DFT results

Compound, Symmetry, Case, Functional, Calculated band gap [eV]
Pb4C3Ge, Amm2, "+2% uniaxial strain along [001], other dimensions held", revPBE+D3(BJ), 0.00
LaYPt4Si4, Cmmm, +1% uniaxial strain along [100], optB88-vdW, 0.00